Sr3CoIrO6 (space group R-3c) by HSE06 => calculated VBM–CBM gap 1.7 eV
Sc7Sn3N2 (space group I4/mmm) by r2SCAN => calculated VBM–CBM gap 0.0 eV
PdPS (palladium phosphide sulfide) (space group Pbcn) by an optimally tuned hybrid with spin-orbit coupling => calculated VBM–CBM gap 1.7 eV; vs measured: optical gap 1.38 eV (single crystal, 298 K, optical transmission)
Mg4HgS5 (space group R3m) by HSE06 => calculated VBM–CBM gap 2.3 eV
K3AuO (space group Pm-3m) by DD-r2SCANH with spin-orbit coupling => calculated VBM–CBM gap 2.1 eV
NiAs-type NiTe (space group P63/mmc) by r2SCAN+rVV10 => calculated VBM–CBM gap 0.0 eV
La4In2O (space group I4/mmm) by PBEsol => calculated VBM–CBM gap 0.0 eV
ScSbS3 (space group P21/m) by r2SCAN => calculated VBM–CBM gap 1.0 eV
Mg2ZnSe2S (space group Cmc21) by DD-RSH-CAM with spin-orbit coupling => calculated VBM–CBM gap 4.3 eV
Ce3S4 (space group I-43d) by r2SCAN => calculated VBM–CBM gap 0.0 eV
BaGe2O5 (space group Cmce) by HSE06 => calculated VBM–CBM gap 4.0 eV
La2Bi4O9 (space group C2) by r2SCAN+rVV10 => calculated VBM–CBM gap 1.8 eV